Formula  Symmetry  Functional  Result
ThSn$_2$F$_8$  C2/m  r2SCAN+rVV10 shifted to the HSE06 gap  long-wavelength refractive index 1.79; high-frequency dielectric constant 3.20; index of refraction at 589 nm 1.82; zero-frequency electronic birefringence Δn(0) 0.025; refractive-index anisotropy at 589 nm 0.029; ν$_d$ 35
HfIrCuSn  F$\bar{4}$3m  r2SCAN shifted to the HSE06 gap  long-wavelength refractive index 4.61; high-frequency dielectric constant 21.3; index of refraction at 589 nm 6.95; photon energy at which the direct absorption coefficient reaches 1 μm⁻¹ 1.43 eV; computed energy difference ΔE (absorption onset minus band gap) 0.81 eV; photon energy at which the direct absorption coefficient reaches 10 μm⁻¹ 1.80 eV
Ca$_3$P$_{14}$  P2$_1$/c  r2SCAN shifted to the HSE06 gap  long-wavelength refractive index 2.85; high-frequency dielectric constant 8.14; index of refraction at 589 nm 3.17; zero-frequency electronic birefringence Δn(0) 0.099; refractive-index anisotropy at 589 nm 0.136; photon energy at which the direct absorption coefficient reaches 1 μm⁻¹ 2.59 eV
AcGaO$_3$  Pm$\bar{3}$m  r2SCAN shifted to the HSE06 gap  long-wavelength refractive index 2.04; high-frequency dielectric constant 4.15; index of refraction at 589 nm 2.07; ν$_d$ 50; photon energy at which the direct absorption coefficient reaches 1 μm⁻¹ 5.06 eV; computed energy difference ΔE (absorption onset minus band gap) 0.12 eV